Simulation summary

Task: estimate the LDA result for tetragonal ZnZr4In5 [P4/mmm, tetragonal] (remark: doubtful: it includes the strain energy of another functional's geometry).
Answer: formation energy -0.27 eV per atom

Q: What does HSE06 give for tetragonal Hf2SiGeO8 [I-4m2, tetragonal]?
A: The formation energy is -3.07 eV per atom.

Task: estimate the PBEsol result for orthorhombic NiSi2 [Pnnm, orthorhombic].
Answer: formation energy -0.31 eV per atom
Experiment gives NiSi2 (Fm-3m) a formation enthalpy of -92.9 kJ/mol (298 K).

Q: What does PBEsol give for Zn2Cd2SeTe3 [Amm2]?
A: The formation energy is -0.42 eV per atom.

Task: estimate the MS-B86bl result for tetragonal Hf2NbSb [P4/mmm, tetragonal].
Answer: formation energy -0.38 eV per atom

Q: What does r2SCAN give for tetragonal LaMn2GeSi [I4mm, tetragonal] (FM state) (remark: doubtful: it includes the strain energy of another functional's geometry)?
A: The formation energy is -0.51 eV per atom.

Q: What does PET-OMat-S (machine-learned potential) give for tetragonal Nb4VRh5 [P4/mmm, tetragonal]?
A: The formation energy is -0.39 eV per atom.

Q: What does GAM give for monoclinic Ge2Mg2S3Te [Cm, monoclinic] (remark: doubtful: it includes the strain energy of another functional's geometry)?
A: The formation energy is -0.33 eV per atom.

Task: estimate the r2SCAN result for monoclinic Na2HgSiSe3Te [Cm, monoclinic] (remark: doubtful: it includes the strain energy of another functional's geometry).
Answer: formation energy -0.71 eV per atom

Task: estimate the r²SCAN+rVV10 result for trigonal Cr2BiTe6 [P-31m, trigonal].
Answer: formation energy -0.25 eV per atom

Task: estimate the HSE06 result for Nb2NiAs [P21/m].
Answer: formation energy -0.60 eV per atom

Q: What does HSE06 give for hexagonal CaCuAs [P-6m2, hexagonal]?
A: The formation energy is -0.89 eV per atom.

Task: estimate the HSE06 result for hexagonal LaAu3Al2 [P6/mmm, hexagonal].
Answer: formation energy -0.66 eV per atom

Task: estimate the PBEsol result for CsY2TlS4 [P-6m2].
Answer: formation energy -1.72 eV per atom

Task: estimate the PBEsol result for triclinic Na3Cu3As2Se2S6 [P1, triclinic].
Answer: formation energy -0.44 eV per atom

Q: What does LAK give for cubic TiTa2Mo [F-43m, cubic]?
A: The formation energy is 0.03 eV per atom.